Computed values

ILaPo [No. 14] was studied in an optimally tuned hybrid (PBE-based), where its optimally tuned short-range exact-exchange fraction equals 32.5 % and its second central moment of the Wannier function used in the tuning procedure equals 3.82 Å².